Simulation summary

Within harmonic transition-state theory on r2SCAN+rVV10//rev-vdW-DF2, the reaction Hf(HN(CH3)2)(N(CH3)2)3(NH)* → Hf(N(CH3)2)3(NH)* + HN(CH3)2* on Hf/N-terminated HfN(100) (remark: the same calculation in rev-vdW-DF2 missed its lab check on barriers; no saddle was found on the path) is found to have a log10 of the forward rate constant in s⁻¹ (200 °C) of 6.3, a log10 of the forward rate constant in s⁻¹ (300 °C) of 7.7, a log10 of the forward rate constant in s⁻¹ (400 °C) of 8.6 and a log10 of the backward rate constant in s⁻¹ (300 °C, per site at unit coverages) of 1.3.

Within DD-PBE0 on HSE06 geometries, Mg on Al's site next to Zr on Al's site in α-Al2O3 [R-3c] (charge +1, spin 1/2, about C1 symmetry, nucleus: O with 3 Al at 1.86 to 1.95 Å and 1 Mg at 2.10 Å, 2.71 Å from the atom with the most spin) is found to have an isotropic ¹⁷O hyperfine coupling a of -3.21 MHz, an axial ¹⁷O hyperfine coupling b (A∥ = a + 2b) of -3.64 MHz, a quadrupole coupling eQVzz/h of ¹⁷O of 2.92 MHz and a net spin on the atom (in its Voronoi cell) of 0.018 electrons.

Within LAK on r2SCAN geometries, an O atom (bonded to 4 Zn at 1.94 to 2.10 Å) in gallium zinc oxide (amorphous, 1 Ga per 2 Zn) (quenched structure 3, no defects) (remark: such values missed their lab check; a learned potential made the glass) is found to have a quadrupole coupling C_Q of ¹⁷O of -1.93 MHz.

Within HISS, substitutional F on the O site in amorphous In-Zn-O (In:Zn = 2:1) (at an O site with original In–O bond lengths of 2.07, 2.15, 2.23 and 2.52 Å) (remark: a learned potential made the glass; not checked against measurements; one site in one model) is found to have a Fermi level, counted upwards from the conduction band minimum, at which the ion takes two electrons and parts into a neutral O vacancy and a distant ion (charge +1) of 0.19 eV.

La- and Nb-codoped o-ZrO2 (Pca2₁), La at 6.25% and Nb at 6.25% of the cation sublattice (film constrained in plane to the (001) net of the polar phase, biaxially strained by 0%, own lowest-energy orientation, alloy modeled by one Zr28La2Nb2O64 SQS) was studied in DFT-PBEsol (remark: not checked against measurements), where its energy relative to the polar Pca21 film equals 0.0 meV per formula unit.

Within ωB97M-V//r2SCAN+rVV10, the reaction H* + H* → H2(g) (recombinative desorption) at two top atoms that face each other across a trough (Ga-H and N-H) on otherwise clean GaN(10-10) (1.32 nm² cell) (remark: not checked against measurements) is found to have a reaction energy (to the separated products) of 1.52 eV, a reaction energy (to the adsorbed products, before desorption) of 1.34 eV and a desorption energy of the gaseous product of 0.18 eV.

An O atom (bonded to 2 In and 1 Ga at 1.85 to 2.10 Å) in In-Ga-Zn oxide (amorphous, 3:2:1 metal atomic ratio) (quenched structure 4, no defects) was studied in r2SCAN with semicore states (remark: such values missed their lab check; a learned potential made the glass), where its quadrupole coupling C_Q of ¹⁷O equals 5.83 MHz.

Within PBEsol ΔSCF on r2SCAN+rVV10 geometries, a surface Hf atom (bonded to 6 O, and to Cl of the adsorbate; 1.1 Å below the adsorbate-free surface's top heavy atom) beside the adsorbed product of the step O-H* + O-HfCl3* → (O)2HfCl2* + HCl (earlier: HfCl4 binds at O-H and loses Cl as HCl) on surface-hydroxylated m-HfO2(001) (7.6 OH_br/nm²) (coverage = 0.95/nm2) (remark: its lab check passed, but had no case like this; its calibration, in a metal, may not carry over; the product may have lower forms; less sure for a transition metal in a compound) is found to have a core-level Hf 4f7/2 binding energy (from the vacuum level of the adsorbate-free surface, calibrated to one measured line) of 21.42 eV.

Within HSE06 + one-dimensional multiphonon theory, the vacancy-H pair (V_Ga–H_i) in β-Ga2O3 (4-coordinate Ga site, mean Ga–O bond length 1.84 Å, spin-only moments 2 μB (charge 0) and 1 μB (charge -1), charge 0 in a higher-lying local minimum) (remark: one charge is never the lowest (negative U); the spin is unsure; the carrier changes its orbital on the way; the host also self-traps holes; from an extrapolated curve; near or past the s-wave limit, so it only shows fast capture; such values missed their lab check badly, and real capture can be far faster) is found to have a direct multiphonon capture cross-section at 300 K (hole capture at charge -1) of 7e-14 cm², a direct multiphonon capture cross-section at 150 K (hole capture at charge -1) of 1.6e-13 cm², a direct multiphonon capture cross-section at 450 K (hole capture at charge -1) of 4.1e-14 cm², a direct multiphonon capture coefficient at 300 K (hole capture at charge -1) of 4.2e-07 cm³/s and an activation energy of the capture cross-section near 300 K (hole capture at charge -1) of -0.03 eV.

Al on Zr's site next to N on O's site in monoclinic ZrO2 [P21/c] (charge -1, spin 1/2, on the O site with 3 Zr at a mean 2.09 Å, about C1 symmetry, nucleus: Al with 5 O at 1.86 to 2.10 Å and 1 N at 2.00 Å, part of the defect, 2.0 Å from the atom with the most spin) was studied in PBEsol on HSE06 geometries (remark: this charge is never the stable one), where its quadrupole coupling eQVzz/h of ²⁷Al equals 4.06 MHz and its net spin on the atom (in its Voronoi cell) equals -0.003 electrons.

The removal of one surface atom as CO2(g) on initially bare 4H-SiC(11-20), after adsorbing 14.9 O per nm² (1.07 nm² cell) was studied in rev-vdW-DF2//r2SCAN+rVV10 (remark: not checked against measurements; a lower structure may exist; a rebuilt layer, which a real surface needn't reach; an upper bound), where its removal energy (at the easiest site found, with any ligands taken from the surface) equals 3.88 eV.

Within r2SCAN+rVV10, the etch step (*Ge)2(*GeH)Ge(OH) + H2O(g) → (*Ge)(*GeH)Ge(OH)2 + *GeH (H2O breaking the Ge-Ge back bond) on Ge(100)-(2×1), with one OH and one H on each dimer, and every OH on the same side of the row (at the Ge that starts bonded to O at 1.80, Ge at 2.44, Ge at 2.45 and Ge at 2.52 Å, whose 2.45 Å bond breaks, 1.28 nm² cell) (remark: not checked against measurements) is found to have an adsorption energy before reaction (negative if bound) of -0.72 eV and a reaction energy (from the separated reactants to the product) of 0.14 eV.

Ta impurity in IrO2 [P4_2/mnm] (element-rich limits at μi = μi(pure element) or where a vacancy formation energy reaches zero, other compounds neglected) was studied in RPBE on r2SCAN geometries (remark: the same calculation in r2SCAN missed its lab check; this route is in doubt), where its equilibrium activation energy of diffusion by Ir vacancies, from its most stable site (Ir-rich) equals 6.00 eV and its equilibrium activation energy of diffusion by Ir vacancies, from its most stable site (O-rich) equals 4.18 eV.

The band of the antisymmetric B-Cl stretch of Cl bonded to B (mixed with the skeletal bend at B bonded to two Cl and O; one mode per cell) at the reacting site after the step O-SiMe3* + BCl3 → O-BCl2* + SiMe3Cl (earlier: SiMe3(NMe2) binds at O-H and loses NMe2 as HNMe2) on OH-terminated α-cristobalite SiO2(101) with 4.9 single Si-OH groups per nm² (in-plane cell area of 1.6 nm²) was studied in DFT-PBEsol (remark: not checked against measurements; the product may have lower forms), where its infrared intensity (per cell, field normal to the surface) equals 160 km/mol.

The band of the bend of OH bonded to three La (the 3rd highest in wavenumber of 3 such; 2 modes per cell) at the reacting site before the step O-HfCl3* + H2O → O-HfCl2(OH)* + HCl (earlier: HfCl4 binds at O-H and loses Cl as HCl) on hydroxylated hexagonal La2O3(0001) at a coverage of 10.0 OH per nm² (in-plane cell area of 1.2 nm²) was studied in rev-vdW-DF2 (remark: not checked against measurements; one of several forms of this termination; less sure, as it couples to atoms that were held), where its infrared intensity (per cell, field normal to the surface) equals 0.9 km/mol.

the product complex of the gas-phase ligand exchange Ti(N(CH3)2)2Cl2 + AlCl3 → Ti(N(CH3)2)Cl3 + Al(N(CH3)2)Cl2 (spin singlet) was studied in r2SCAN-D4//ωB97X-D3(BJ) (remark: not checked against measurements), where its enthalpy at 298 K relative to the separated reactants equals -145.8 kJ/mol.